Computed values

Pt/InP(110) (single adatom, bare surface)
functional: r²SCAN+rVV10
remark: the adatom is metastable, as it's lower once it enters or rearranges the surface
distance to the nearest P atom (at its lowest site): 2.41 Å
height above the clean surface's outermost atom (at its lowest site): 0.05 Å
Bader charge (at its lowest site): -0.50 e
magnitude of its Hirshfeld spin moment (at its lowest site): 0.00 μB